Calculated properties

formula & symmetry & method & result \\
\hline
Ba2SrTi3O9 & Cmm2 & PET-MAD corrected by r²SCAN, by heating in classical dynamics & temperature of its mean structure's first change of symmetry in dynamics under a potential corrected by DFT 188 K \\
Rb4BaS3 & Imm2, no. 44 & r²SCAN+rVV10 & formation energy -1.4 eV per atom \\
CsZnBrCl3 & P1 & HSE06 hybrid DFT & computed band gap 3.5 eV \\
iodine trifluoride & Pnma, no. 62 & r²SCAN+D4 & volume 18 Å³ per atom \\